DFT results

According to PBEsol+D3(BJ), the (100) surface of Mg2Cd3Te5 (I-4m2) (9.2 Å film) (remark: doubtful: it includes the strain energy of another functional's geometry) has a surface energy of 0.53 J/m^2.
According to DFT-r2SCAN, an InGaAl3P5(010) slab (Imm2, No. 44) (7.8 Å thick film) has a surface energy of 0.93 J/m^2.
At the DFT-HSE06 level, an IrCo(10-11) slab (P-3m1, No. 164) (4.4 Å thick film) (remark: doubtful: it includes the strain energy of another functional's geometry) shows a surface energy of 2.63 J/m^2.
According to HSE12s, a ZrTiSi(001) slab (I4/mmm, No. 139) (22.0 Å thick film) (remark: doubtful: it includes the strain energy of another functional's geometry) has a surface energy of 1.86 J/m^2.
According to DFT-PBEsol, the (010) surface of In2Ga2As3Sb (Cm) (8.4 Å film) has a surface energy of 0.45 J/m^2.
At the DFT-PBEsol level, the (10-10) surface of La3CrAl3Ge2 (P-62m) (12.4 Å film) shows a surface energy of 1.21 J/m^2.
At the DFT-HSE06 level, a CdSn3Se4(110) slab (P4/mmm, No. 123) (8.8 Å thick film) (remark: doubtful: it includes the strain energy of another functional's geometry) shows a surface energy of 0.21 J/m^2.
According to DFT-PBEsol, the (010) surface of La2WMoC3 (Cm) (8.5 Å film) has a surface energy of 1.80 J/m^2.
At the DFT-HSE06 level, the (11-20) surface of K2AgAuTe2 (P-6m2) (4.7 Å film) (remark: doubtful: it includes the strain energy of another functional's geometry) shows a surface energy of 0.26 J/m^2.
According to PET-OMat-S+D3(BJ) (machine-learned potential), a Cd3Se2Te(010) slab (Fdd2, No. 43) (13.2 Å thick film) has a surface energy of 0.39 J/m^2.
According to DFT-r2SCAN, a HfCoSi(010) slab (Pnma, No. 62) (7.6 Å thick film) has a surface energy of 2.69 J/m^2.
At the r²SCAN+D3(BJ)-ATM+SOC level, a SrScCuSeTe2(110) slab (Cmcm, No. 63) (4.0 Å thick film) shows a surface energy of 0.70 J/m^2.
According to vdW-DF3-opt1, a Zr2B(11-20) slab (R3m, No. 160) (9.5 Å thick film) (remark: doubtful: it includes the strain energy of another functional's geometry) has a surface energy of 2.26 J/m^2.
At the DFT-HSE06 level, a MnHfF6(10-10) slab (R-3, No. 148) (6.7 Å thick film) (remark: doubtful) shows a surface energy of 0.37 J/m^2.
According to DFT-r2SCAN, a CsAsH2(010) slab (Cm, No. 8) (11.9 Å thick film) has a surface energy of 0.17 J/m^2.
At the DFT-r2SCAN level, a Co3Al(11-20) slab (P-6m2, No. 187) (6.4 Å thick film) (remark: doubtful: it includes the strain energy of another functional's geometry) shows a surface energy of 2.04 J/m^2.